band alignment (HSE06, as a correction to r²SCAN+U) gives the (01-12) facet of rhombohedral NiZr(BO3)2 in R-3 (against: GaAs) (remark: about 1.2 eV more on a face of like energy) a limiting barrier from GaAs by HSE06 at the most stable face of 0.34 eV.